Simulation summary

| Formula | Space group | Case | Theory | Remark | Result | experiment |
|---|---|---|---|---|---|---|
| BaNiP | No. 198 | - | PBE | - | cell volume per atom 21 Å^3/atom | - |
| SrMgHfPbO6 | Pmm2 | - | PBEsol | - | cell volume per atom 15 Å^3/atom | - |
| WMnCo2P2 | Pmn21 | - | PBEsol | - | cell volume per atom 11 Å^3/atom | - |
| TaNO | No. 12 | [001] axis strained uniaxially by -0.8% | MACE-MPA-0 (machine-learned potential) | - | E(ε) − E(0) 0.713 meV/atom; σ (uniaxial, tension positive) -2.048 GPa | - |
| ZrS₂ | - | two-dimensional crystal, uniaxial Δa/a0 = +1.5%, with a the shortest lattice vector | r2SCAN | - | E_vac − E_CBM 5.2 eV | - |
| Ga₂AlN₃ | No. 44 | - | PBEsol | - | cell volume per atom 11 Å^3/atom | - |
| LiCuZrS₃ | No. 63 | - | PBE | - | computed VBM–CBM gap 0.5 eV | - |
| HfSi₂N₄ | No. 9 | external pressure of 4 GPa | PBEsol | - | maximum first-shell N–neighbour separation r_max 1.895 angstrom; (V − V0)/V0 -1.963 % | - |
| Cs₂AgBiCl₆ double perovskite | - | (111) plane strained biaxially by -3.6% | CHGNet 0.3.0 (machine-learned potential) | - | E(ε) − E(0) 4.932 meV/atom; average in-plane normal stress (+ tensile, − compressive) -0.705 GPa | - |
| spinel CoNi₂S₄ | No. 227 | external pressure of 8 GPa | r2SCAN | - | computed VBM–CBM gap 0.0 eV | CoNi2S4 (spinel, Fd-3m) at ambient pressure: band gap 0 eV (metallic, no gap) |
| SnCd₃Se₂Te₂ | No. 6 | keeping the SnGe₃Se₂Te₂ lattice | rev-vdW-DF2 | - | electronic DOS in a window of about ±0.2 eV centered on the Fermi energy 0.247 states/eV per atom | - |
| MoCo₂Al | No. 123 | - | r2SCAN | doubtful: it relaxed to a cell whose proportions differ from the given one's by over 8% | polycrystalline longitudinal sound velocity 6.633 km/s; aggregate shear-wave velocity VS 3.606 km/s; Debye temperature from elastic constants 513.7 K | - |
| rutile TiO₂ | - | external pressure of 12 GPa | PW91 | - | directionally averaged hole effective mass (harmonic mean) 2.301 m₀ | TiO2 (anatase, I41/amd) at ambient pressure: hole mass 0.8 m_e |
| Fe₂Co₂N | No. 123 | (001) plane strained biaxially by -1.6% | MACE-MPA-0 (machine-learned potential) | - | cell volume per atom 10 Å^3/atom | - |
| MgPbO₂ | No. 129 | - | LAK | - | computed VBM–CBM gap 2.2 eV | - |
| TiWCN | R3m | - | PBE | - | formation energy -0.7 eV atom⁻¹ | - |